DFT results

GGA-PBEsol run on substitutional Cl on the Ni sublattice at the Σ7 (321)/[1̄11] STGB in CsCl-type NiAl, one solute atom per 0.92 nm² (remark: not checked against measurements; the solute relaxes over 1 Å off that site) finished: E_seg,min (from a substitutional site in bulk NiAl, negative if bound) = -1.19 eV